First-principles data

With DFT (PBEsol), we obtain for the band of the Si-H stretch of SiH bonded to three Si (one mode per cell) at the reacting site after the step SiH3* → SiH* + H2(g) (at two bonded surface atoms (Ge-SiH3 and Ge-H)) on otherwise H-passivated (110) surface of Si (cell covering 1.3 square nanometres) (remark: the product may have lower forms) a vibrational frequency in the harmonic approximation of 2091 cm⁻¹.
Calculations on a defect pair of a substitutional F impurity at the O site and F in an interstitial position in alpha-quartz SiO2 (charge 0, C1 symmetry, local vibrational mode: the 2nd highest of 2, in a phonon gap) with DFT (r2SCAN) (remark: its lab check passed, but had no case like this; may lie within the host's longitudinal optical band) yield a vibrational frequency in the harmonic approximation of 899 cm⁻¹ and a harmonic frequency with one ²⁸Si atom 1.59 Å from the defect's F replaced by ³⁰Si of 888 cm⁻¹.